DFT results

P42/mnm IrO2(110) on P42/mnm GeO2(100) by r2SCAN+rVV10 with HSE06 band edges (remark: this method failed a lab check: a barrier's change between two metals on one substrate) -> electron barrier 1.06 eV, hole barrier 2.69 eV